amorphous Zn2SiO4, reaction Si-O + H2O → Si-OH + H-O of one molecule with one Si-O bond, at one 1.65 Å bond picked as typical, with the attacked Si bonded to 4 O, and the leaving O to 1 Si and 2 Zn at angles of 117° and 134° to the bond by transition-state theory on r2SCAN+rVV10 (remark: not checked against measurements; a learned potential made the glass; other bonds change too; the search is unsure in glasses with a metal; the highest of 2 saddles; rough, as the saddle's unstable mode wasn't resolved; no tunnelling or back reaction) → lg r at 400 °C (reaction frequency r per bond in s⁻¹, gas uptake equilibrated at 1 bar) -7.2, lg r at 900 °C (reaction frequency r per bond in s⁻¹, gas uptake equilibrated at 1 bar) -2.1
amorphous silicon oxycarbide with 9% C and no H (modelled as Si42C10O64), reaction Si-C + NH3 → Si-NH2 + H-C of one molecule with one Si-C bond, at one 1.89 Å bond picked as typical, with the attacked Si bonded to 2 O and 2 C, and the leaving C to 4 Si at angles of 84°, 103° and 112° to the bond by transition-state theory on r2SCAN+rVV10 (remark: not checked against measurements; the glass is a bond-switching model; other bonds change too; no tunnelling or back reaction) → lg r at 400 °C (reaction frequency r per bond in s⁻¹, gas uptake equilibrated at 1 bar) -21.8, lg r at 900 °C (reaction frequency r per bond in s⁻¹, gas uptake equilibrated at 1 bar) -10.5
a-ZrO<sub>2</sub>, reaction Zr-O + H2 → Zr-H + H-O of one molecule with one Zr-O bond, single site chosen for a low-energy product: bond length 2.16 Å, Zr under attack bound to 6 O, departing O bound to 3 Zr with angles of 101° and 102° to that bond by transition-state theory on r2SCAN+rVV10 (remark: not checked against measurements; a learned potential made the glass; other bonds change too; may be several orders of magnitude too high; the search is unsure in glasses with a metal; the attacked bond doesn't fully break; includes a lasting rearrangement of the glass; no tunnelling or back reaction) → lg r at 25 °C (reaction frequency r per bond in s⁻¹, gas uptake equilibrated at 1 bar) -15.8
a-Al<sub>2</sub>O<sub>3</sub>, reaction Al-O + H2S → Al-SH + H-O of one molecule with one Al-O bond, attack on Al bonded to 4 O, cleaving one typical 1.75 Å bond to O that links 3 Al, at 123° and 132° to that bond by transition-state theory on r2SCAN+rVV10 (remark: not checked against measurements; a learned potential made the glass; other bonds change too; the search is unsure in glasses with a metal; the attacked bond doesn't fully break; no tunnelling or back reaction) → lg r at 400 °C (reaction frequency r per bond in s⁻¹, gas uptake equilibrated at 1 bar) -28.5, lg r at 900 °C (reaction frequency r per bond in s⁻¹, gas uptake equilibrated at 1 bar) -14.5